Simulation summary

Compound, Symmetry, Case, Functional, Enthalpy of formation [eV/atom]
KNa7GdGa5Ge6O24(BH4)2, P1, -, DFT-r2SCAN, -1.71
Pd2CuAg, Fm-3m, -, DFT-r2SCAN, -0.02
Ni3Rh2CdGa4Pb, P4/nmm, -, DFT-r2SCAN, -0.37
CaFe2Pt, Cmcm, -, DFT-r2SCAN, -0.30
FeCo6Ge3, P21/m, -, DFT-r2SCAN, 0.00
K2ThRu4Si2P2, I4/mmm, -, r2SCAN+rVV10, -0.78
Cs3Y4Cu6O4I13, Pmma, -, DFT-PBEsol, -1.48
CaNi9Rh3Ge2As5, Pm, -, DFT-r2SCAN, -0.45
ScGe2Te4, R-3m, spin-restricted, r2SCAN+rVV10, -0.53
Sr32O31, P2/m, -, DFT-r2SCAN, -2.90
ordered ZnSn0.5Si0.5As2, I-4, -, r2SCANh, -0.28
Ra5PS3, P2/m, -, r2SCAN+rVV10, -1.80